DFT results

| formula | symmetry | system | method | remark | result |
|---|---|---|---|---|---|
| low-density amorphous InGaZnO4 (5.24 g/cm³) | - | O atom (bonded to 1 In and 2 Ga at 1.81 to 2.08 Å), sample 5, generated by quenching, no defect introduced | r2SCAN | such values missed their lab check; a learned potential made the glass | quadrupole coupling C_Q of ¹⁷O 5.80 MHz; field-gradient asymmetry η 0.40 |
| non-crystalline In-Zn oxide of metal composition In:Zn = 1:3 | - | Zn atom (bonded to 4 O; 3.06 Å from the defect) at interstitial H (charge -1; as H on metal; nearest metals Zn at 1.6 Å, Zn at 1.7 Å, In at 2.7 Å, Zn at 2.7 Å and In at 2.8 Å) | r2SCAN | not checked against measurements; a learned potential made the glass; usually not the lowest form at this charge; without the cell's charged background, about 0.2 eV higher per unit of positive charge; with the core hole its sign may differ | initial-state Zn 1s binding-energy shift (relative to its element's mean in the defect-free film) 0.14 eV; initial-state Zn 1s binding-energy shift (relative to the same atom without the defect) 0.02 eV |
| SiO2 film on the Si(001) substrate | - | Si atom (bonded to 3 O at 1.60 to 1.62 Å and 1 Cl at 2.03 Å; bonded to the added Cl; 3.2 Å into the amorphous SiO2 from the interface) at a Si dangling bond (backed by three O) with added Cl (charge 0; 2.9 Å into the amorphous SiO2 from the interface) in a stack | PBEsol ΔSCF on HSE06 geometries | atoms' shifts narrowly missed their lab check; one small model of the interface; the frozen core made Si's shifts 12% too large in test molecules; includes this model's interface dipole | core-level Si 2p binding-energy shift (relative to the mean line inside the Si without the defect) 3.87 eV; initial-state part of the Si 2p shift (relative to the mean line inside the Si without the defect) 1.86 eV; final-state (screening) part of the Si 2p shift (relative to the mean line inside the Si without the defect) 2.01 eV |
| dissociation of Nb(N(CH3)2)* into Nb* and N(CH3)2* on Si-terminated NbSi2(10-12) | - | - | rev-vdW-DF2 | - | Nb-N distance in the transition state (breaking bond) 3.98 Å; magnitude of the transition state's imaginary frequency (rigid slab) 81 cm-1; net Bader charge on the adsorbate in the transition state -0.06 e; zero-point correction to the forward barrier 0.01 eV |
| beta-Si3N4 | P63/m | B on Si's site next to C on Si's site, in its lowest form at each charge | r2SCAN | not checked against measurements | relaxation volume (charge 0) -11.4 Å³ |
| gaseous AlI⁻ | - | doublet, anion of: aluminium monoiodide | ωB97X-D3(BJ) | - | Al-I distance 2.688 Å |
| vacuum-separated ZrO2 (101) slab containing 6 cation planes and constructed from the tetragonal structure (space group P42/nmc) | - | Miller indices based on a 3.6 × 3.6 × 5.2 Å unit cell, unpassivated, 1 Sr_Zr + 1 V_O per 45 Å² cell, Sr in the first subsurface cation layer | r²SCAN+rVV10 | not checked against measurements | mean effective coordination number of Sr 7.8; mean bond length of Sr 2.464 Å; mean Bader charge of Sr 1.60 e; shortest distance from Sr to O vacancy 4.04 Å; mean change in the bond vectors far from the dopants 0.03 Å |
| Cu(111) with adsorbed CH3C(CH)(CH3)NH2 | - | - | rev-vdW-DF2 | - | shortest bond from adsorbate C to surface Cu 1.99 Å; shortest bond from adsorbate N to surface Cu 2.08 Å; longest C-C bond length within the adsorbate 1.54 Å; C-N bond length within the adsorbate 1.51 Å |
| diamond cubic Si | Fd-3m | N on Si's site, charge -1, atom: Si with 1 N at 1.83 Å and 3 Si at 2.35 to 2.43 Å, 1.8 Å from the defect | r²SCAN ΔSCF | such values missed their lab check; one k-point can split like atoms by about 0.3 eV; the frozen core may make Si's shifts 10 to 20% too large | core-level Si 2p binding-energy shift (relative to the perfect crystal) 0.64 eV; initial-state part of the Si 2p shift (relative to the perfect crystal) 0.58 eV; final-state (screening) part of the Si 2p shift (relative to the perfect crystal) 0.06 eV |
| bare Mo(110) | - | C atom (bonded to H, 2 C and Hf; C-C 1.42 to 1.47 Å, C-Hf 2.47 Å) of intact adsorbed HfCp2Me2, coverage 0.89 per nm² | r²SCAN ΔSCF on r²SCAN+rVV10 geometries | not checked against measurements; partly dissociated, with a bond stretched by over 18%; at best metastable, as a reacted form is lower | core-level C 1s binding-energy shift (relative to C bonded to H, 2 C and Hf in gaseous HfCp2Me2, after adding the adsorbate-free surface's work function) -1.45 eV; initial-state part of the C 1s shift (relative to C bonded to H, 2 C and Hf in gaseous HfCp2Me2, after adding the adsorbate-free surface's work function) 0.99 eV; final-state (screening) part of the C 1s shift (relative to C bonded to H, 2 C and Hf in gaseous HfCp2Me2, after adding the adsorbate-free surface's work function) -2.44 eV |
| HfN (hafnium(III) nitride) | Fm-3m | W hopping between interstitial positions | PBEsol on r²SCAN geometries | not checked against measurements | migration barrier (in all three dimensions) 1.80 eV; solution energy at the highest saddle (against bulk W) 13.49 eV |
| ordered PbZr0.5Ti0.5O3 | R3m | Zn(i) | DD-RSH-CAM | - | distance from the Zn atom to its nearest neighbour, O (charge +2) 2.01 Å; distance from the Zn atom to its nearest neighbour, O (charge +1) 2.01 Å |